Calculated properties

compound & space group & system & functional & remark & result \\
\hline
MoMg6 & Fm-3m & - & r2SCAN+SOC & - & density of states within about 0.2 eV of the Fermi energy 0.959 states/eV per atom \\
rhombohedral SnCd4Se5 & R-3m, rhombohedral & - & DFT-LDA & - & ΔE_f -0.45 eV per atom \\
Ge4Sn2Te3Se3 & C2/m & - & BEEF-vdW & - & reciprocal of the direction-averaged inverse hole effective mass 0.087 m_e \\
orthorhombic TiSi & Cmmm, orthorhombic & - & MACE-MPA-0 (machine-learned potential) & without LO-TO splitting & ω_max(Γ) 376 cm^-1 \\
monoclinic ordered Mg0.5Zn0.5PbP2O8 & C2/m, monoclinic & - & SevenNet-0 (machine-learned potential) & - & lowest q = 0 optical phonon frequency ν_opt (minus sign if imaginary) 34.27 cm^-1 \\
hexagonal CuBa2LiAs2 & P-6m2, hexagonal & using the LiBa2CuP2 cell parameters & HSE06 hybrid DFT & - & calculated lowest direct bandgap 1.079 eV \\
orthorhombic IrMoNb2O8 & Imm2, orthorhombic & - & r2SCAN meta-GGA & - & density of states within about 0.4 eV of the Fermi energy 0.169 states/eV per atom; electron spin polarization in an energy window around E_F 48.00 %; largest local spin magnetic moment μ_spin 0.810 μB \\
monoclinic HgMg2C3N6 & C2/m, monoclinic & - & r2SCAN meta-GGA & - & density 4.311 g/cc; mean NN distance 1.490 Å; unit cell dimension a 5.857 Å; length of lattice vector b 10.16 Å; lattice constant c 5.137 Å; angle β between the conventional lattice vectors a and c 111.5 degrees \\
tetragonal Mo2V2TaSi10 & I4/mmm, tetragonal & - & r2SCAN meta-GGA & - & density of states within about 0.4 eV of the Fermi energy 0.269 states/eV per atom \\
tetragonal CuSrGe3 & I4mm, tetragonal & using the SrPdGe3 cell parameters & DFT (PBEsol) & - & mean NN distance 2.647 Å; average Cu-site bond length (5 nearest neighbors) 2.489 Å \\
trigonal Cd5HgS2Te4 & P3m1, trigonal & - & PET-OMat-S (machine-learned potential) & - & bulk modulus B_0 38 GPa \\
MgCd3Se3Te & Amm2 & on the lattice of MgZn3Se3Te & r2SCAN-L & doubtful: a control may not isolate what it is meant to, or may not be quite as described & average electron effective mass 0.15 m_e \\
PbHgSSe & P2/m & - & DFT (PBEsol) & - & reflectance at 589 nm 60.80 %; index of refraction at 589 nm 4.114; optical constant k at λ = 589 nm 3.978; index of refraction at 193 nm 1.121; optical constant k at λ = 193 nm 1.625 \\
monoclinic PtTiO4 & P2/m, monoclinic & - & DFT-LDA & - & density of states within about 0.4 eV of the Fermi energy 0.141 states/eV per atom \\
hexagonal Co7Mo & P-6m2, hexagonal & - & r2SCAN meta-GGA & doubtful & magnetic moment per atom 1.21 μ_B/atom \\
monoclinic SnAsS3 & C2/m, monoclinic & - & evGW0@r2SCAN & - & calculated bandgap energy 1.88 eV \\